formula; space group; system; theory; result
NdFeO3; Pnma; (001) surface, ending in 2 O over O; r²SCAN+U; out-of-plane displacement of outer oxygen atoms (positive away from the slab centre) -0.24 Å
monoclinic S8Ta5; No. 12; (001) surface plane, TaS termination above S; r²SCAN+rVV10; "out-of-plane displacement of outer sulfur atoms (positive away from the slab centre) 0.03 Å; out-of-plane displacement of outer tantalum atoms (positive away from the slab centre) -0.31 Å"
orthorhombic Pr3Tl5; No. 63; (111) surface plane, Pr termination above Pr and 2 Tl; r²SCAN; out-of-plane displacement of outer praseodymium atoms (positive away from the slab centre) -0.27 Å
monoclinic Al6OSi8Sr13; No. 12; (100) surface plane, 2 Sr termination above Sr; r²SCAN; out-of-plane displacement of outer strontium atoms (positive away from the slab centre) -0.04 Å
cubic F6GaY; No. 225; (110) surface plane, 2 F termination above YGaF2; r²SCAN; out-of-plane displacement of outer fluorine atoms (positive away from the slab centre) -0.01 Å
triclinic CuO6V2; No. 2; (101) surface plane, O termination above 2 O; r²SCAN; out-of-plane displacement of outer oxygen atoms (positive away from the slab centre) 0.10 Å
tetragonal Ba3Fe2O6; No. 139; (103) surface plane, Ba termination above O; r²SCAN+U; out-of-plane displacement of outer barium atoms (positive away from the slab centre) -0.28 Å
hexagonal AcCl3; No. 176; (12-30) surface plane, Cl termination above Cl, Ac and 2 Cl; r²SCAN+rVV10; out-of-plane displacement of outer chlorine atoms (positive away from the slab centre) -0.03 Å
orthorhombic AlNO2Zn2; No. 36; (100) surface plane, ZnO termination above AlN; r²SCAN; "out-of-plane displacement of outer oxygen atoms (positive away from the slab centre) -0.02 Å; out-of-plane displacement of outer zinc atoms (positive away from the slab centre) -0.22 Å"
Ni3N; P6322; (10-10) surface, ending in Ni2N over 2 Ni; r²SCAN; "out-of-plane displacement of outer nickel atoms (positive away from the slab centre) -0.17 Å; out-of-plane displacement of outer nitrogen atoms (positive away from the slab centre) -0.07 Å"
cubic Cs2I6Po; No. 225; (110) surface plane, half a layer of I termination above Cs2PoI2; r²SCAN+rVV10; out-of-plane displacement of outer iodine atoms (positive away from the slab centre) -0.04 Å
orthorhombic Co5GaY5; No. 63; (011) surface plane, Co termination above Y, Y, YCo2, Y and YCo2; r²SCAN; out-of-plane displacement of outer cobalt atoms (positive away from the slab centre) -0.36 Å
monoclinic InNb2O6; No. 12; (201) surface plane, O termination above O and InNb2O2; r²SCAN; out-of-plane displacement of outer oxygen atoms (positive away from the slab centre) -0.06 Å
zinc blende TeZn; -; (100) surface plane, half a layer of Zn termination above Te; r²SCAN+rVV10; out-of-plane displacement of outer zinc atoms (positive away from the slab centre) -1.34 Å
La5MgRe3O16; P-1; (001) surface, ending in half a plane of La over O; r²SCAN; out-of-plane displacement of outer lanthanum atoms (positive away from the slab centre) -0.62 Å
trigonal Al2Ge2Sr; No. 164; (0001) surface plane, half a layer of Sr termination above Ge; r²SCAN; out-of-plane displacement of outer strontium atoms (positive away from the slab centre) -0.35 Å
cubic K2SnBr6; Fm-3m; (110) surface, ending in half a plane of Br over K2SnBr2; r²SCAN+rVV10; out-of-plane displacement of outer bromine atoms (positive away from the slab centre) -0.07 Å
NiAs-type CuSn; No. 194; (0001) surface plane, half a layer of Cu termination above Sn; r²SCAN; out-of-plane displacement of outer copper atoms (positive away from the slab centre) -0.22 Å
monoclinic Ba2O5Y2; No. 12; (001) surface plane, half a layer of O termination above Ba; r²SCAN; out-of-plane displacement of outer oxygen atoms (positive away from the slab centre) -0.24 Å
orthorhombic ErRh3Si2; No. 74; (101) surface plane, half a layer of Rh termination above 2 Si; r²SCAN; out-of-plane displacement of outer rhodium atoms (positive away from the slab centre) -0.33 Å
rhombohedral Cr3GaTe8Zn2; No. 166; (0001) surface plane, half a layer of Ga termination above Zn; r²SCAN+rVV10; out-of-plane displacement of outer gallium atoms (positive away from the slab centre) -0.07 Å
orthorhombic Ni2PSn; No. 62; (201) surface plane, Sn termination above Ni; r²SCAN; out-of-plane displacement of outer tin atoms (positive away from the slab centre) -0.04 Å
Na3BeAlSi2O8; P21212; (011) surface, ending in 2 O over Be; r²SCAN; out-of-plane displacement of outer oxygen atoms (positive away from the slab centre) -0.11 Å
hexagonal Ni2Si3; No. 194; (0001) surface plane, half a layer of Si termination above Ni; r²SCAN; out-of-plane displacement of outer silicon atoms (positive away from the slab centre) -0.40 Å